Computed values

According to HSE06, monoclinic Sn<sub>2</sub>CoSi<sub>2</sub> (space group C2/m) has a near-Fermi-level density of states (DOS, window half-width ≈ 0.2 eV) of 0.338 states/eV per atom. According to GAM, rhombohedral Ir<sub>4</sub>AgPt<sub>2</sub>Ru (space group R-3m) has a near-Fermi-level density of states (DOS, window half-width ≈ 0.2 eV) of 1.007 states/eV per atom, a spin polarization around the Fermi energy of 4.73 % and a largest atomic spin magnetic moment of 1.703 μB. At the PBEsol level, tetragonal FeMoTi<sub>6</sub> (space group I4/mmm) (ε_[001] = +0.75%, uniaxial) shows a near-Fermi-level density of states (DOS, window half-width ≈ 0.2 eV) of 1.358 states/eV per atom, a strain energy per atom of 0.212 meV per atom and a uniaxial stress (+ tensile, − compressive) of 1.027 GPa. At the TPSS level, AlB2-type tantalum diboride (ε_[0001] = -0.5%, uniaxial) shows a near-Fermi-level density of states (DOS, window half-width ≈ 0.2 eV) of 0.334 states/eV per atom and a Fermi-surface average of v<sub>F</sub> of 8.764 10⁵ m/s. At the TPSS level, monoclinic BiSn<sub>2</sub>AgNi<sub>3</sub> (space group Cm) shows a near-Fermi-level density of states (DOS, window half-width ≈ 0.2 eV) of 0.524 states/eV per atom. According to r2SCAN, Sc3VCo4 (space group P4/mmm) has a near-Fermi-level density of states (DOS, window half-width ≈ 0.2 eV) of 0.783 states/eV per atom. At the optB86b-vdW+SOC level, MnFe2Al (space group P4/mmm) shows a near-Fermi-level density of states (DOS, window half-width ≈ 0.2 eV) of 0.877 states/eV per atom, a largest atomic spin magnetic moment of 2.106 μB and a maximum on-site orbital magnetic moment (absolute value) of 0.054 μB. According to LDA, MnFeHfGa2 (space group I-4m2) has a near-Fermi-level density of states (DOS, window half-width ≈ 0.2 eV) of 0.596 states/eV per atom, a spin polarization around the Fermi energy of 12.55 %, a largest atomic spin magnetic moment of 2.247 μB, a MAE (positive for easy axis) of 0.345 meV per atom, a MAE per unit volume (positive for easy-axis anisotropy) of 3.898 MJ/m³ and an orbital moment m<sub>orb</sub> of the most strongly magnetic element of 0.013 μB. According to MGGAC, trigonal ZrSeTe (space group P3m1) ((0001) in-plane biaxial strain of +1.2%) has a near-Fermi-level density of states (DOS, window half-width ≈ 0.2 eV) of 0.145 states/eV per atom. According to r2SCAN+rVV10, LaRhPdSbAs (space group P4/nmm) (-4.5% biaxial strain in the (001) plane, other dimensions held) (remark: doubtful) has a near-Fermi-level density of states (DOS, window half-width ≈ 0.2 eV) of 0.346 states/eV per atom. According to WC, orthorhombic InHf<sub>7</sub> (space group Cmmm) (pressure: 3 GPa) has a near-Fermi-level density of states (DOS, window half-width ≈ 0.2 eV) of 1.113 states/eV per atom. According to HSE06, monoclinic PtTa<sub>5</sub> (space group C2/m) has a near-Fermi-level density of states (DOS, window half-width ≈ 0.2 eV) of 0.483 states/eV per atom. According to WC, hexagonal Ag<sub>2</sub>Ta (space group P6<sub>4</sub>22) has a near-Fermi-level density of states (DOS, window half-width ≈ 0.2 eV) of 0.654 states/eV per atom. According to r2SCAN-L, orthorhombic Gd<sub>2</sub>B<sub>3</sub>C<sub>2</sub> (space group Cmmm) has a near-Fermi-level density of states (DOS, window half-width ≈ 0.2 eV) of 0.302 states/eV per atom, a spin polarization around the Fermi energy of 0.89 % and a largest atomic spin magnetic moment of 6.773 μB. According to LDA, rhombohedral In<sub>3</sub>BP<sub>4</sub> (space group R3m) has a near-Fermi-level density of states (DOS, window half-width ≈ 0.2 eV) of 0.033 states/eV per atom. According to HSE06, Ta5WTi4 (space group P4/mmm) (at 3 GPa) has a near-Fermi-level density of states (DOS, window half-width ≈ 0.2 eV) of 1.397 states/eV per atom.